compound & space group & theory & optical dielectric constant ε∞ calculated with HSE06 & measured \\
\hline
Rb5Na7Lu4F24 & P2 & HSE06, on the structure from r2SCAN & 1.97 & - \\
NaAuSe & Cmme & HSE06, on the structure from r2SCAN+rVV10 & 5.08 & - \\
NaSb(CO3)2 & R-3 & HSE06, on the structure from r2SCAN & 3.42 & - \\
RbSn2Cl5 & I4/mcm & HSE06, on the structure from r2SCAN+rVV10 & 3.83 & - \\
Na3Sc(BO3)2 & P-3 & HSE06, on the structure from r2SCAN & 2.64 & - \\
Tl2SrO2 & P-3m1 & HSE06, on the structure from r2SCAN & 5.85 & - \\
PbC4O4 & C2/m & HSE06, on the structure from r2SCAN & 3.70 & - \\
NaMgSc(CN2)F4 & Pnma & HSE06, on the structure from r2SCAN & 2.46 & - \\
Sr4SnO6 & R-3c & HSE06, on the structure from r2SCAN & 3.48 & - \\
avogadrite (KBF4) & Pnma & HSE06, on the structure from r2SCAN+rVV10 & 1.82 & - \\
CsCaLu(CN2)F4 & Pnma & HSE06, on the structure from r2SCAN & 2.30 & - \\
rutile MgF2 & - & HSE06, on the structure from r2SCAN+rVV10 & 1.92 & electronic permittivity 1.91 (rutile) \\